Computed values

Crystal & Case & Method & Remark & Energy relative to the wurtzite film [meV per formula unit] \\
\hline
layered hexagonal (held flat) GaN with Lu on 8.33% of the cation sites & clamped to the wurtzite phase's (0001) plane at -1% biaxial strain, one quasi-random Ga44Lu4N48 cell & DFT-PBEsol & not checked against measurements & 538.2 \\
AlN:Lu (16.7 cat%), layered hexagonal structure with the layers fixed flat & clamped to the wurtzite phase's (0001) plane at +1% biaxial strain, one quasi-random Al40Lu8N48 cell & HSE06 on r²SCAN+rVV10 geometries & not checked against measurements & 320.3 \\
AlN:B (4.17 cat%), layered hexagonal structure with the layers fixed flat & clamped to the wurtzite phase's (0001) plane at +3% biaxial strain, one quasi-random Al46B2N48 cell & DFT-r2SCAN & not checked against measurements & 239.6 \\
AlN:B (16.7 cat%), layered hexagonal structure with the layers fixed flat & clamped to the wurtzite phase's (0001) plane at -1% biaxial strain, one quasi-random Al40B8N48 cell & DFT (LDA) & not checked against measurements & 410.2 \\